{"compound": "CaSi/H-terminated diamond(110) stack", "method": "r²SCAN with HSE06 band edges", "remark": "this method failed its lab check", "electron barrier [eV]": 4.02, "hole barrier [eV]": 1.27}
{"compound": "1L PtTe2 contacted by Ir(110)", "method": "r²SCAN+rVV10 with HSE06 band edges", "remark": "this method failed a lab check: a barrier's change between two contacts, against spectra", "electron barrier [eV]": 1.048, "hole barrier [eV]": -0.397}
{"compound": "trigonal IrGe4(10-10) contact on orthorhombic SrH2(001)", "method": "r²SCAN+rVV10 with HSE06 band edges", "remark": "this method failed a lab check: a barrier's change between two metals on one substrate", "electron barrier [eV]": 1.45, "hole barrier [eV]": 2.76}
{"compound": "LaIr5/AlGaN2(000-1) stack", "method": "r²SCAN with HSE06 band edges", "remark": "this method failed its lab check", "electron barrier [eV]": 2.17, "hole barrier [eV]": 2.01}
{"compound": "cubic SrTl(111) contact on rhombohedral Ga2O3(0001)", "method": "r²SCAN+rVV10 with HSE06 band edges", "remark": "this method failed a lab check: a barrier's change between two metals on one substrate", "electron barrier [eV]": 0.69, "hole barrier [eV]": 3.94}
{"compound": "TiSi2(010) [Fddd] contact on monoclinic Li3TaO4(001)", "method": "r²SCAN+rVV10 with HSE06 band edges", "remark": "this method failed a lab check: a barrier's change between two metals on one substrate", "electron barrier [eV]": 1.79, "hole barrier [eV]": 4.37}
{"compound": "AuPb2/Si(111) stack", "method": "r²SCAN with HSE06 band edges", "remark": "this method failed its lab check", "electron barrier [eV]": 0.79, "hole barrier [eV]": 0.33}
{"compound": "TiGa3/AlN(10-10) stack", "method": "r²SCAN with HSE06 band edges", "remark": "this method failed its lab check", "electron barrier [eV]": 2.35, "hole barrier [eV]": 3.26}
{"compound": "cubic Fe(100) contact on tetragonal SrS2(112)", "method": "r²SCAN+rVV10 with HSE06 band edges", "remark": "this method failed a lab check: a barrier's change between two metals on one substrate", "electron barrier [eV]": 0.89, "hole barrier [eV]": 1.49}
{"compound": "Sc5Pb3 on 6H-SiC(000-1)", "method": "r²SCAN with HSE06 band edges", "remark": "this method failed its lab check", "electron barrier [eV]": 0.82, "hole barrier [eV]": 2.09}
{"compound": "Hf5Si3/Si(110) stack, with W segregated at the interface", "method": "r²SCAN with HSE06 band edges", "remark": "this method failed its lab check", "electron barrier [eV]": 0.38, "hole barrier [eV]": 0.74}
{"compound": "cubic LiZn(100) contact on tetragonal Ag2BaGeS4(001)", "method": "r²SCAN+rVV10 with HSE06 band edges", "remark": "this method failed a lab check: a barrier's change between two metals on one substrate", "electron barrier [eV]": 0.27, "hole barrier [eV]": 1.35}